Simulation summary

compound, case, method, remark, result
α-cristobalite SiO2(101) with 4.9 OCH3 per nm², "etch step (*O)3Si(OCH3) + HF(g) + HF(g) → (*O)3SiF + CH3OH(g) + HF(g) (HF replacing OCH3, with a second HF as the proton's relay), 1.63 nm² cell", r2SCAN+rVV10, -, length of the new Si-F bond in the product 1.58 Å
"amorphous Si3N4 with F and NH surface densities of 4.3 and 4.3 nm⁻², respectively", "etch step (*N)2SiF2 + F2(g) → (*N)SiF3 + *NF (F2 breaking the Si-N back bond; once the site has reacted with 1 HF), cleavage of the 1.74 Å bond of the Si initially coordinated by F at 1.58 and 1.58 Å and N at 1.72 and 1.74 Å, cell area 1.16 nm²", r2SCAN+rVV10, "its edge-sharing tetrahedra may be unusually reactive; one patch of a glass that a learned potential made; one site of one small amorphous model; the surface is metastable, as it has a lower form", length of the new Si-F bond in the product 1.57 Å; length of the new N-F bond in the product 1.47 Å